According to MACE-MPA-0 (machine-learned potential), RuCuAl4 (P4/mmm, no. 123) (under biaxial strain of +1.5% in the (001) plane) has a strain energy of 2.362 meV/atom and an average of the two in-plane principal stresses (tension taken as positive) of 1.545 GPa. According to vdW-DF2, SnBiSe3 (R-3, no. 148) (under biaxial strain of -1.6% in the (0001) plane) has a strain energy of 3.544 meV/atom and an average of the two in-plane principal stresses (tension taken as positive) of -1.058 GPa. According to PET-OMAD-S (machine-learned potential), ordered Si0.3Ge0.7 (I-4m2, no. 119) (+0.8% uniaxial strain parallel to [100]) has a strain energy of 0.469 meV/atom and a uniaxial stress σ (positive in tension) of 0.866 GPa. According to r2SCAN, Hf3VCo4 (P4/mmm, no. 123) (under biaxial strain of -1% in the (001) plane) (remark: doubtful) has a strain energy of 2.597 meV/atom and an average of the two in-plane principal stresses (tension taken as positive) of -2.879 GPa. According to r2SCAN, Cs3Ag2I (P4/mmm, no. 123) (+1.5% uniaxial strain parallel to [100]) has a strain energy of 0.422 meV/atom and a uniaxial stress σ (positive in tension) of 0.223 GPa. According to PET-OMat-S (machine-learned potential), manganese mononitride (MnN) (I4/mmm, no. 139) (under biaxial strain of -1% in the (001) plane) has a strain energy of 2.408 meV/atom and an average of the two in-plane principal stresses (tension taken as positive) of -4.856 GPa. According to non-SCC DFTB (tight binding), silicon(IV) oxide (SiO2) (Cc, no. 9) (under biaxial strain of +1.5% in the (001) plane) has a strain energy of 1.365 meV/atom and an average of the two in-plane principal stresses (tension taken as positive) of 1.023 GPa. According to mBEEF, ordered Cd0.5Hg0.5Te0.75S0.25 (P1, no. 1) (-2% uniaxial strain parallel to [001]) has a strain energy of 1.135 meV/atom and a uniaxial stress σ (positive in tension) of -0.506 GPa. According to PBEsol, Sc3CuSiS7 (P6_3, no. 173) (+1.12% [1-100]/[11-20] shear strain) has a strain energy of 0.305 meV/atom and a shear stress σs of 0.495 GPa. At the r2SCAN level, Ba2CdN2 (I4/mmm, no. 139) (+0.5% uniaxial strain parallel to [110]) shows a strain energy of 0.084 meV/atom and a uniaxial stress σ (positive in tension) of 0.372 GPa. At the PET-OMat-S (machine-learned potential) level, SrCuTeO6 (P-31c, no. 163) (under biaxial strain of +1.6% in the (0001) plane) shows a strain energy of 4.769 meV/atom and an average of the two in-plane principal stresses (tension taken as positive) of 3.296 GPa. According to MEAM (force field), C4Si (R3m, no. 160) ([0001] axis strained by +2.4%, remaining dimensions unchanged) has a strain energy of 7.616 meV/atom and a uniaxial stress σ (positive in tension) of 14.72 GPa. According to PET-OMat-S (machine-learned potential), VRh (P4/mmm) (+2% uniaxial strain along [100]) has a strain energy of 4.620 meV/atom and a uniaxial stress σ (positive in tension) of 5.382 GPa. According to rev-vdW-DF2, Pb5GeO8 (P-1, no. 2) (under biaxial strain of +1% in the (001) plane) has a strain energy of 1.138 meV/atom and an average of the two in-plane principal stresses (tension taken as positive) of 1.225 GPa. According to r2SCAN, rock-salt yttrium(III) nitride (Fm-3m, no. 225) (under biaxial strain of -1% in the (111) plane) has a strain energy of 3.607 meV/atom and an average of the two in-plane principal stresses (tension taken as positive) of -4.006 GPa. According to r²SCAN+D3(BJ), Sb2Sc2Se3Te3 (R3m) (-0.5% biaxial strain in the (0001) plane) has a strain energy of 0.472 meV/atom and an average of the two in-plane principal stresses (tension taken as positive) of -0.503 GPa. At the SevenNet-0 (machine-learned potential) level, MnFeNi4Ga2 (P4/mmm) (+1% uniaxial strain along [001]) shows a strain energy of 0.140 meV/atom and a uniaxial stress σ (positive in tension) of 0.390 GPa. According to SevenNet-l3i5 (machine-learned potential), rosiaite-type lead metaantimonate (+0.75% uniaxial strain parallel to [1-100]) has a strain energy of 0.365 meV/atom and a uniaxial stress σ (positive in tension) of 1.025 GPa. At the MACE-MPA-0 (machine-learned potential) level, Mn2Au3 (I4/mmm, no. 139) ((001) plane strained biaxially by +3%, remaining dimensions unchanged) shows a strain energy of 19.13 meV/atom and an average of the two in-plane principal stresses (tension taken as positive) of 5.550 GPa. At the PET-MAD-S 1.6 (machine-learned potential) level, Au2SnSb (P4/mmm, no. 123) (-0.8% uniaxial strain parallel to [110]) shows a strain energy of 0.591 meV/atom and a uniaxial stress σ (positive in tension) of -0.988 GPa. According to PBEsol, Cs2RbRhO6 (Fm-3m, no. 225) (under biaxial strain of -1% in the (001) plane) has a strain energy of 1.212 meV/atom and an average of the two in-plane principal stresses (tension taken as positive) of -1.038 GPa. According to r2SCAN, In7Pb5 (Pmm2, no. 25) (under biaxial strain of +0.75% in the (001) plane) (remark: doubtful) has a strain energy of 0.472 meV/atom. According to r2SCAN, Cu6BiSbSe8 (Amm2, no. 38) (under biaxial strain of +3.6% in the (001) plane) has a strain energy of 8.706 meV/atom and an average of the two in-plane principal stresses (tension taken as positive) of 1.642 GPa. At the r2SCAN level, Hf3Rh2PdAl3 (P-62m, no. 189) ((0001) plane strained biaxially by -3%, remaining dimensions unchanged) (remark: doubtful) shows a strain energy of 36.72 meV/atom.